{"formula": "gaseous SeCl(NEtMe)", "case": "name: chloro(ethylmethylamido)selenium", "xc": "G0W0@ωB97X-D3(BJ)//ωB97X-D3(BJ)", "binding energy of occupied level 1 (counted from the highest, with levels of like energy grouped) [eV]": 8.8, "binding energy of occupied level 2 (counted from the highest, with levels of like energy grouped) [eV]": 9.6, "binding energy of occupied level 3 (counted from the highest, with levels of like energy grouped) [eV]": 11.2, "binding energy of occupied level 4 (counted from the highest, with levels of like energy grouped) [eV]": 11.9, "binding energy of occupied level 5 (counted from the highest, with levels of like energy grouped) [eV]": 12.5, "binding energy of occupied level 6 (counted from the highest, with levels of like energy grouped) [eV]": 13.1}
{"formula": "gaseous InH2(iPr)", "case": "name: dihydrido(isopropyl)indium", "xc": "G0W0@ωB97X-D3(BJ)//ωB97X-D3(BJ)", "binding energy of occupied level 1 (counted from the highest, with levels of like energy grouped) [eV]": 9.0}
{"formula": "gaseous SnCl3(NHtBu)", "case": "name: (tert-butylamido)trichlorotin", "xc": "G0W0@ωB97X-D3(BJ)//ωB97X-D3(BJ)", "binding energy of occupied level 1 (counted from the highest, with levels of like energy grouped) [eV]": 9.7}
{"formula": "gaseous GaH3", "case": "name: gallium trihydride", "xc": "G0W0@ωB97X-D3(BJ)//ωB97X-D3(BJ)", "binding energy of occupied level 1 (counted from the highest, with levels of like energy grouped) [eV]": 11.4}
{"formula": "gaseous FeCl(CO)3", "case": "name: tricarbonylchloroiron", "xc": "G0W0@ωB97X-D3(BJ)//ωB97X-D3(BJ)", "remark": "not checked against measurements; a ground state's spin is unsure", "binding energy of occupied level 1 (counted from the highest, with levels of like energy grouped) [eV]": 8.5, "binding energy of occupied level 2 (counted from the highest, with levels of like energy grouped) [eV]": 8.7, "binding energy of occupied level 3 (counted from the highest, with levels of like energy grouped) [eV]": 8.9, "binding energy of occupied level 4 (counted from the highest, with levels of like energy grouped) [eV]": 9.2, "binding energy of occupied level 5 (counted from the highest, with levels of like energy grouped) [eV]": 9.4, "binding energy of occupied level 6 (counted from the highest, with levels of like energy grouped) [eV]": 9.6}
{"formula": "gaseous Al(SiCl3)Cl2", "case": "name: dichloro(trichlorosilyl)aluminium", "xc": "G0W0@ωB97X-D3(BJ)//ωB97X-D3(BJ)", "binding energy of occupied level 1 (counted from the highest, with levels of like energy grouped) [eV]": 10.7}
{"formula": "gaseous MoCp2Br2", "case": "name: dibromobis(cyclopentadienyl)molybdenum", "xc": "G0W0@ωB97X-D3(BJ)//ωB97X-D3(BJ)", "remark": "not checked against measurements", "binding energy of occupied level 1 (counted from the highest, with levels of like energy grouped) [eV]": 6.9, "binding energy of occupied level 2 (counted from the highest, with levels of like energy grouped) [eV]": 8.2, "binding energy of occupied level 3 (counted from the highest, with levels of like energy grouped) [eV]": 8.4, "binding energy of occupied level 4 (counted from the highest, with levels of like energy grouped) [eV]": 8.6, "binding energy of occupied level 5 (counted from the highest, with levels of like energy grouped) [eV]": 9.7, "binding energy of occupied level 6 (counted from the highest, with levels of like energy grouped) [eV]": 10.0}
{"formula": "gaseous Hf(MeCp)", "case": "name: (methylcyclopentadienyl)hafnium", "xc": "G0W0@ωB97X-D3(BJ)//ωB97X-D3(BJ)", "remark": "not checked against measurements", "binding energy of occupied level 1 (counted from the highest, with levels of like energy grouped) [eV]": 5.9, "binding energy of occupied level 2 (counted from the highest, with levels of like energy grouped) [eV]": 5.9, "binding energy of occupied level 3 (counted from the highest, with levels of like energy grouped) [eV]": 6.3, "binding energy of occupied level 4 (counted from the highest, with levels of like energy grouped) [eV]": 9.2, "binding energy of occupied level 5 (counted from the highest, with levels of like energy grouped) [eV]": 9.4, "binding energy of occupied level 6 (counted from the highest, with levels of like energy grouped) [eV]": 12.8}
{"formula": "gaseous HfF(NMe2)2", "case": "name: bis(dimethylamido)fluorohafnium", "xc": "G0W0@ωB97X-D3(BJ)//ωB97X-D3(BJ)", "remark": "not checked against measurements", "binding energy of occupied level 1 (counted from the highest, with levels of like energy grouped) [eV]": 6.2, "binding energy of occupied level 2 (counted from the highest, with levels of like energy grouped) [eV]": 8.5, "binding energy of occupied level 3 (counted from the highest, with levels of like energy grouped) [eV]": 8.8, "binding energy of occupied level 4 (counted from the highest, with levels of like energy grouped) [eV]": 11.2, "binding energy of occupied level 5 (counted from the highest, with levels of like energy grouped) [eV]": 11.6, "binding energy of occupied level 6 (counted from the highest, with levels of like energy grouped) [eV]": 13.1}
{"formula": "gaseous MoCp2Br", "case": "name: bromobis(cyclopentadienyl)molybdenum", "xc": "G0W0@ωB97X-D3(BJ)//ωB97X-D3(BJ)", "remark": "not checked against measurements", "binding energy of occupied level 1 (counted from the highest, with levels of like energy grouped) [eV]": 6.4, "binding energy of occupied level 2 (counted from the highest, with levels of like energy grouped) [eV]": 6.7, "binding energy of occupied level 3 (counted from the highest, with levels of like energy grouped) [eV]": 8.4, "binding energy of occupied level 4 (counted from the highest, with levels of like energy grouped) [eV]": 9.1, "binding energy of occupied level 5 (counted from the highest, with levels of like energy grouped) [eV]": 9.5, "binding energy of occupied level 6 (counted from the highest, with levels of like energy grouped) [eV]": 9.5}
{"formula": "gaseous HfCl(NMe2)3", "case": "name: chlorotris(dimethylamido)hafnium", "xc": "G0W0@ωB97X-D3(BJ)//ωB97X-D3(BJ)", "remark": "not checked against measurements", "binding energy of occupied level 1 (counted from the highest, with levels of like energy grouped) [eV]": 8.5, "binding energy of occupied level 2 (counted from the highest, with levels of like energy grouped) [eV]": 10.9, "binding energy of occupied level 3 (counted from the highest, with levels of like energy grouped) [eV]": 11.2, "binding energy of occupied level 4 (counted from the highest, with levels of like energy grouped) [eV]": 11.5, "binding energy of occupied level 5 (counted from the highest, with levels of like energy grouped) [eV]": 12.0, "binding energy of occupied level 6 (counted from the highest, with levels of like energy grouped) [eV]": 13.2}
{"formula": "gaseous MoO2Cl2(AsH3)", "case": "name: (arsine)dichlorodioxomolybdenum", "xc": "G0W0@ωB97X-D3(BJ)//ωB97X-D3(BJ)", "remark": "not checked against measurements", "binding energy of occupied level 1 (counted from the highest, with levels of like energy grouped) [eV]": 10.5, "binding energy of occupied level 2 (counted from the highest, with levels of like energy grouped) [eV]": 11.6, "binding energy of occupied level 3 (counted from the highest, with levels of like energy grouped) [eV]": 11.7, "binding energy of occupied level 4 (counted from the highest, with levels of like energy grouped) [eV]": 11.9, "binding energy of occupied level 5 (counted from the highest, with levels of like energy grouped) [eV]": 12.2, "binding energy of occupied level 6 (counted from the highest, with levels of like energy grouped) [eV]": 12.5}